{"compound": "tetragonal Sc2MnSnC", "space_group": "P4/mmm", "method": "DFT (r2SCAN)", "absorption cross section per particle volume (C_abs/V) for a small sphere immersed in water, 400 to 700 nm [μm²/μm³]": 14, "absorption cross section per particle volume (C_abs/V) for a small sphere immersed in water, 700 to 1350 nm [μm²/μm³]": 5.7}
{"compound": "orthorhombic K2Ag2GeS4", "space_group": "Fddd", "method": "r²SCAN shifted to the HSE06 gap", "static index of refraction (electronic only)": 2.20, "high-frequency dielectric constant": 4.84, "real part of the complex refractive index at 589 nm": 2.32, "birefringence Δn at long wavelengths": 0.040, "birefringence Δn at 589 nm": 0.074, "Abbe coefficient": 13}
{"compound": "rhombohedral Zr6AlN", "space_group": "R-3", "method": "DFT (r2SCAN)", "imaginary part of the dielectric constant due to interband transitions at 0.5 eV": 62, "imaginary part of the dielectric constant due to interband transitions at 0.75 eV": 48, "imaginary part of the dielectric constant due to interband transitions at 1 eV": 34, "imaginary part of the dielectric constant due to interband transitions at 1.25 eV": 31, "imaginary part of the dielectric constant due to interband transitions at 1.5 eV": 27, "imaginary part of the dielectric constant due to interband transitions at 2 eV": 20}
{"compound": "AgFe(SeO3)2", "space_group": "Pna21", "method": "r²SCAN+U", "Weiss constant θ [K]": -102}